DFT results

Within PBEsol, Cu substituting for Co (next to 1 Fe, 4 Sb and 3 Sc) in ScFeCo2Sb2 [Pmn21] (1 in 8) is found to have a mean density of states in a window of roughly ±0.4 eV centred on EF of 0.474 states/eV per atom, a spin polarization around the Fermi energy of 28.50 %, a total spin magnetic moment of the cell of 14 μB and a largest on-site spin moment of 2.911 μB.
Within r2SCAN+D3(BJ)-ATM, a substitutional gold impurity at the silicon site in chalcopyrite MgSiAs₂ [I4̄2d, tetragonal] (6.25% Au) (remark: doubtful: the moment doesn't fit the electron count, so bands are partly filled on this k-mesh) is found to have a total spin magnetic moment of the cell of 0.500 μB and a largest on-site spin moment of 0.056 μB.
Within r2SCAN-L, rutile TiO₂ is found to have a computed VBM–CBM gap of 1.94 eV. Experiment gives TiO2 (P42/mnm) a band gap of 3.0 eV (rutile).
The (11-20) surface of MgCd3Se3Te [P3m1] (6.5 Å film) was studied in HISS, where its ionisation energy equals 6.41 eV.
Au₂CuZrTe₄ [Fmm2, orthorhombic] was studied in HSEsol (remark: doubtful: it relaxed to a cell whose proportions differ from the given one's by over 8%), where its mean density of states in a window of roughly ±0.4 eV centred on EF equals 0.412 states/eV per atom.
Within HISS, MgRhSb(110) [F4̄3m, cubic] (6.6 Å film) is found to have a mean density of states in a window of roughly ±0.2 eV centred on EF of 0.368 states/eV per atom.
Within LDA, the (100) surface of SrAuGa2Sn [Imm2] (6.5 Å film) (remark: doubtful) is found to have a mean density of states in a window of roughly ±0.2 eV centred on EF of 0.556 states/eV per atom.
Within HSE06, a neutral O vacancy (site 1 of 2) in BaMoO3 [P63/mmc] (40-atom cell, from the pure elements) (remark: doubtful: it includes the strain energy of another functional's geometry) is found to have a defect formation enthalpy ΔHf of 5.77 eV.
Within r2SCAN, SrAg₃Al₂ [Cmcm, orthorhombic] is found to have a lattice constant a of 10.63 Å, a unit-cell parameter b of 8.840 Å and a unit-cell edge length c of 5.473 Å.
Within HSE06, a substitutional iron impurity at the niobium site in wolframite-type ScNbO₄ (1 in 4) is found to have a lattice constant a of 4.767 Å, a unit-cell parameter b of 5.590 Å, a unit-cell edge length c of 5.046 Å, an average nearest-neighbor distance at the 6-coordinate dopant site of 1.863 Å and a per-atom volume change ΔV/V0 of -3.146 %.
Within PBEsol+SOC, the (010) surface of Mn2ZrWO8 [Cmmm] (3.5 Å film) (remark: not the ground state; doubtful: it includes the strain energy of another functional's geometry) is found to have a specific surface energy of 0.46 J m-2.
A substitutional gallium impurity at the arsenic site (site 2 of 2) in Sc₈As₃Se₄ [C2/m, monoclinic] (1 in 6) was studied in HSEsol, where its mean density of states in a window of roughly ±0.4 eV centred on EF equals 0.356 states/eV per atom.
ordered In₀.₂₅Al₀.₇₅P(010) [Cm, monoclinic] (5.9 Å film) was studied in r2SCAN, where its ionisation energy equals 5.90 eV.
Within r2SCAN, RhCu₃Al₆(112̄0) [P3m1, trigonal] (4.1 Å film) is found to have an electron work function of 4.72 eV.
Within r2SCAN, a neutral V-on-Zr antisite in ZrVMn4 [F-43m] (24-atom cell) (remark: doubtful) is found to have a mean density of states in a window of roughly ±0.4 eV centred on EF of 0.863 states/eV per atom, a spin polarization around the Fermi energy of 4.98 %, a total spin magnetic moment of the cell of 22.61 μB and a largest on-site spin moment of 2.695 μB.
Within PBEsol, the (0001) surface of Na3ScBr6 [P-31c] (19.4 Å film) is found to have a specific surface energy of 0.07 J m-2.